| crystal | space group | functional | remark | alloy formation energy referenced to the P63/mmc phases of titanium and scandium [meV per atom] |
|---|---|---|---|---|
| orthorhombic ScTi | Pmma, no. 51 | r2SCAN-L | doubtful: it includes the strain energy of another functional's geometry | 79.14 |